Computed values

formula; case; method; remark; thermochemical threshold energy at 0 K [eV]
I⁻ + CHF2⁺ ion-pair channel of gas-phase CHF2I under electron impact; -; CCSD(T)//ωB97X-D3(BJ); not checked against measurements; 7.93
Cl⁻ + WH2Cl2⁺ ion-pair channel of gas-phase WH2Cl3 under electron impact; -; B2GP-PLYP-D3(BJ)//ωB97X-D3(BJ); "not checked against measurements; a structure keeps a stray imaginary mode"; 8.21
the gas-phase dissociative electron attachment e⁻ + InMe2(OCH2CF3) → InMe(OCH2CF3)⁻ + CH3; -; ωB97M-V//ωB97X-D3(BJ); not checked against measurements; 0.64
the gas-phase dissociative electron attachment e⁻ + ZrCl3(NC4H8) → ZrCl2(NC4H8)⁻ + Cl; ligand: pyrrolidino; r²SCAN-D4//ωB97X-D3(BJ); not checked against measurements; 4.41
ion-pair production in the gas phase (e + Ir(SiH3)(CO)3 → SiH3⁺ + Ir(CO)3⁻ + e); -; CCSD(T)//ωB97X-D3(BJ); not checked against measurements; 8.68
gas-phase dissociative electron attachment e⁻ + P(OMe) → P⁻ + OCH3; -; ωB97M-V//ωB97X-D3(BJ); not checked against measurements; 2.53
the gas-phase dissociative electron attachment e⁻ + MoOCl(OH) → MoO(OH)⁻ + Cl; -; PBE0-D3(BJ)//ωB97X-D3(BJ); not checked against measurements; 3.47
gas-phase dissociative electron attachment e⁻ + CoCl2(PMe3) → CoCl(PMe3) + Cl⁻; -; PBE0-D3(BJ)//ωB97X-D3(BJ); not checked against measurements; 0.13
gas-phase dissociative electron attachment e⁻ + InMe(iBu) → In(iBu) + CH3⁻; -; ωB97M-V//ωB97X-D3(BJ); not checked against measurements; 1.13
gas-phase dissociative ionization e⁻ + BMe2Et → BMe2⁺ + C2H5 + 2 e⁻; -; PBE0-D3(BJ)//ωB97X-D3(BJ); not checked against measurements; 10.17
reaction RuClBr3(g) + e⁻ → RuBr3⁺(g) + Cl(g) + 2e⁻; -; B2GP-PLYP-D3(BJ)//ωB97X-D3(BJ); "not checked against measurements; a ground state's spin is unsure"; 11.65
the gas-phase dissociative ionization e⁻ + RuCpCl(CO) → RuCp(CO) + Cl⁺ + 2 e⁻; -; PBE0-D3(BJ)//ωB97X-D3(BJ); not checked against measurements; 17.01
gas-phase ion-pair formation e⁻ + In(SiMe3)Cl2 → InCl2⁻ + SiMe3⁺ + e⁻; -; r²SCAN-D4//ωB97X-D3(BJ); not checked against measurements; 5.74
gas-phase dissociative ionization e⁻ + NbMe5 → NbMe4 + CH3⁺ + 2 e⁻; -; B2GP-PLYP-D3(BJ)//ωB97X-D3(BJ); not checked against measurements; 11.72
dissociative electron attachment to gas-phase Ge(SH)3 producing Ge(SH)2⁻ and SH; -; PBE0-D3(BJ)//ωB97X-D3(BJ); not checked against measurements; 0.49
dissociative ionization of gaseous Mo(CO)(PH3) to Mo(PH3)⁺ + CO + 2e⁻ by electron impact; -; ωB97M-V//ωB97X-D3(BJ); "not checked against measurements; a ground state's spin is unsure; the neutral has a lower form"; 6.66
gas-phase dissociative ionization e⁻ + TaEtCl3 → TaEtCl2⁺ (rearranged) + Cl + 2 e⁻; -; ωB97M-V//ωB97X-D3(BJ); not checked against measurements; 11.35
gas-phase dissociative ionization e⁻ + SnMeBr2 → SnBr2⁺ + CH3 + 2 e⁻; -; PBE0-D3(BJ)//ωB97X-D3(BJ); not checked against measurements; 10.42
gas-phase dissociative ionization e⁻ + PhNMe2 → C7H8N⁺ (SMILES C[N]c1ccccc1) + CH3 + 2 e⁻; parent molecule: N,N-dimethylaniline; r²SCAN-D4//ωB97X-D3(BJ); -; 10.30
gas-phase dissociative ionization e⁻ + GaCl(NMe2)2 → Ga(NMe2)2⁺ + Cl + 2 e⁻; -; ωB97M-V//ωB97X-D3(BJ); not checked against measurements; 10.77
gas-phase dissociative electron attachment e⁻ + SnCl2(OEt) → SnCl(OEt)⁻ + Cl; -; B2GP-PLYP-D3(BJ)//ωB97X-D3(BJ); not checked against measurements; 0.68
gas-phase dissociative ionization e⁻ + toluene → CH2Ph + H⁺ + 2 e⁻; -; CCSD(T)//ωB97X-D3(BJ); -; 17.45
reaction CHClBr2(g) + e⁻ → CHBr2⁺(g) + Cl(g) + 2e⁻; -; CCSD(T)//ωB97X-D3(BJ); -; 11.23
the gas-phase dissociative ionization e⁻ + SeHEt → SeH + C2H5⁺ + 2 e⁻; -; CCSD(T)//ωB97X-D3(BJ); not checked against measurements; 10.70
dissociative electron attachment to gas-phase InH2(NiPr2) producing InH2⁻ and NiPr2; -; ωB97M-V//ωB97X-D3(BJ); not checked against measurements; 1.32
the gas-phase dissociative ionization e⁻ + PH2(CF3) → PH2 + CF3⁺ + 2 e⁻; -; r²SCAN-D4//ωB97X-D3(BJ); not checked against measurements; 11.93
the gas-phase dissociative ionization e⁻ + Sc(OH) → Sc⁺ + OH + 2 e⁻; -; ωB97M-V//ωB97X-D3(BJ); "not checked against measurements; unsure, as CCSD(T) disagrees; spin-contaminated"; 11.31
gas-phase dissociative electron attachment e⁻ + SiCpCl → SiCl⁻ + Cp; -; CCSD(T)//ωB97X-D3(BJ); not checked against measurements; 1.93
gas-phase DEA reaction WF(OH) + e⁻ → W(OH)⁻ + F; -; r²SCAN-D4//ωB97X-D3(BJ); "not checked against measurements; a ground state's spin is unsure"; 5.34
gas-phase dissociative ionization e⁻ + Ga(NMe3) → Ga⁺ + NMe3 + 2 e⁻; -; r²SCAN-D4//ωB97X-D3(BJ); not checked against measurements; 6.74
gas-phase dissociative ionization e⁻ + SnMeCl3 → SnCl3⁺ + CH3 + 2 e⁻; -; B2GP-PLYP-D3(BJ)//ωB97X-D3(BJ); not checked against measurements; 11.53
gas-phase ion-pair formation e⁻ + Zr(OMe)4(NH3) → Zr(OMe)4⁻ + NH3⁺ + e⁻; -; B2GP-PLYP-D3(BJ)//ωB97X-D3(BJ); not checked against measurements; 11.21